Computed values

## Np3O8 in Pm
DFT (r2SCAN) results
largest atomic magnetic moment: 1.85 Bohr magnetons
spontaneous magnetization: 0.00 T
energy change from FM to the most stable non-FM ordering: -17 meV per magnetic atom

## Al4Ti3B4O18 in P2_1/c, NM calculation
r2SCAN+U results
calculated density: 3.74 g/cm^3

## NaNbO2 in P-6m2
DFT (r2SCAN) results
enthalpy of formation: -2.45 eV/atom

## TaOsP in Pnma
DFT (r2SCAN) results
atomic volume: 14.2 A^3/atom